Task: estimate the PBEsol result for monoclinic In3N6Sc2Y in C2/m (+0.5% (010) biaxial strain) (remark: doubtful).
Answer: direction-averaged hole mass mh (harmonic mean) 0.675 mₑ

Q: What does SCAN give for rhombohedral AlCdInO4 in R3m?
A: The direction-averaged hole mass mh (harmonic mean) is 2.664 mₑ.

Task: estimate the MS2 result for RbLaO2 in R-3m.
Answer: direction-averaged hole mass mh (harmonic mean) 1.171 mₑ

Task: estimate the PBE result for tetragonal BiClO in P4/nmm (constrained to the YOCl lattice) (remark: doubtful).
Answer: direction-averaged hole mass mh (harmonic mean) 1.179 mₑ

Q: What does PBEsol give for rhombohedral Li2NbO6Ta in R-3 (-2.4% uniaxial deformation along [0001]) (remark: doubtful)?
A: The direction-averaged hole mass mh (harmonic mean) is 0.820 mₑ.

Measurements on unstrained O2Ti (anatase, I41/amd) find a hole mass of 0.8 m_e.
Q: What does PBE give for O2Ti-II in Pbcn (+1.5% (100) biaxial strain)?
A: The direction-averaged hole mass mh (harmonic mean) is 1.132 mₑ, the E_strained − E_unstrained is 3.960 meV atom⁻¹ and the average in-plane stress (tensile positive) is 4.254 GPa.

Task: estimate the LAK result for tetragonal Ba2Cl3Hf2N3 in P-4m2.
Answer: direction-averaged hole mass mh (harmonic mean) 0.631 mₑ

Task: estimate the LAK result for Al4HfTiO10 in Amm2 (+2.4% biaxial strain in the (001) plane).
Answer: direction-averaged hole mass mh (harmonic mean) 1.181 mₑ

Task: estimate the r²SCAN result for trigonal Al3AsSb2 in P3m1.
Answer: direction-averaged hole mass mh (harmonic mean) 0.219 mₑ

Task: estimate the r²SCAN result for SeBr in Aea2 (at 2 GPa).
Answer: direction-averaged hole mass mh (harmonic mean) 0.466 mₑ

Q: What does r²SCAN give for KLaSn2O6 in P4/mmm (remark: doubtful)?
A: The direction-averaged hole mass mh (harmonic mean) is 2.028 mₑ.

Q: What does PW91 give for monoclinic Ge3O8Si in P2/m (-1% (100) biaxial strain)?
A: The direction-averaged hole mass mh (harmonic mean) is 1.389 mₑ, the E_strained − E_unstrained is 2.590 meV atom⁻¹ and the average in-plane stress (tensile positive) is -4.147 GPa.